DFT results

Ru2Al3 [No. 139], scandium impurity atoms dissolved, rich limits from the elemental reference phases or the onset of spontaneous vacancy formation, neglecting secondary compound phases / RPBE on r2SCAN geometries (remark: the same calculation in r2SCAN missed its lab check; this route is in doubt) / equilibrium activation energy for diffusion by the Ru vacancy mechanism, relative to its most stable site (Ru-rich limit): 7.15 eV / activation energy for Al-vacancy-mediated diffusion at equilibrium under Ru-rich conditions, referenced to the most stable site: 2.83 eV / activation energy for Ru-vacancy-mediated diffusion at equilibrium under Al-rich conditions, referenced to the most stable site: 3.12 eV / equilibrium activation energy for diffusion by the Al vacancy mechanism, relative to its most stable site (Al-rich limit): 4.42 eV
ruthenium monosilicide [No. 221], potassium impurity atoms dissolved, rich limits from the elemental reference phases or the onset of spontaneous vacancy formation, neglecting secondary compound phases / DFT (r2SCAN) (remark: this method missed its lab check; may not be converged with the cell's size; this route is in doubt) / equilibrium activation energy for diffusion by the Ru vacancy mechanism, relative to its most stable site (Ru-rich limit): 6.25 eV / activation energy for Si-vacancy-mediated diffusion at equilibrium under Ru-rich conditions, referenced to the most stable site: 2.06 eV / activation energy for Ru-vacancy-mediated diffusion at equilibrium under Si-rich conditions, referenced to the most stable site: 5.44 eV / equilibrium activation energy for diffusion by the Si vacancy mechanism, relative to its most stable site (Si-rich limit): 2.33 eV